Q: What does r2SCAN give for AuAgSe4 (space group P2/c)?
A: The field gradient Vzz (Ag) is -6.55 ×10²¹ V/m² and the field gradient's asymmetry (Ag) is 0.27.